## C3 Hf7 in R-3m, no. 166, neutral hafnium vacancy defect (site 2 of 4), 30-atom cell, Hf-rich
DFT-HSE06 results
remark: doubtful: it includes the strain energy of another functional's geometry
E_f: 8.2 eV